Simulation summary

Mo2Er2C3 (C2/m, monoclinic) / r²SCAN+rVV10 / G 114 GPa / Young modulus 282 GPa
zircon-type NbBO4 / r2SCAN / r2SCAN-calculated ε_inf 5.46
SnCa3Se4 (R-3m, rhombohedral) / HSE06 / calculated E_gap 2.06 eV
ordered BaGa0.0625Al1.9375O4 (P1, triclinic) / r2SCAN / E_f -3.30 eV per atom
MoTa4S10 (Cm, monoclinic) / r²SCAN+rVV10 (remark: the magnetic order is undecided) / magnetic moment 0.13 μ_B/atom
(110)-oriented PbRb2O3 surface (Cmc2_1, orthorhombic) / r²SCAN+rVV10 / E_vac − E_VBM 3.50 eV
(110)-oriented Ru4Sr3Ge4 surface (I-43m, cubic) / r2SCAN / surface energy 1.16 J/m^2
LiLa2TaO6 (P21/c) / r2SCAN / E_f -3.39 eV per atom
ordered GaAs0.875P0.125 (F-43m, cubic) / HSE06 / magnetic moment 0.00 μ_B/atom
CuInSnS4 (Imma) / r²SCAN+rVV10 / mass density 4.91 g/cc / E_hull (compound itself excluded from the hull) -27 meV/atom / cohesive energy (E_coh) 3.84 eV per atom [experiment: CuInSnS4 (cubic, Fd-3m): density = 4.906 g/cm³ (calculated from X-ray cell)]
cubic antiperovskite Sr3AsN / r2SCAN / average volume per atom 26.3 Å^3/atom
Sn2(BF4)F3 (P21/c) / HSE06 / calculated minimum direct energy gap 5.63 eV
Mn2Sr3O7 (I4/mmm, tetragonal) / r2SCAN / K_0 154 GPa
Al2ZnPt5 (Cmmm, orthorhombic) / r²SCAN+rVV10 / G 98 GPa / Young modulus 258 GPa
(02-3)-oriented Al7Gd8SbO24 surface (P-1, triclinic) / r2SCAN / E_vac − E_VBM 5.69 eV
CdBe15Si16As16P16 (P1, triclinic) / r²SCANh / magnetic moment 0.00 μ_B/atom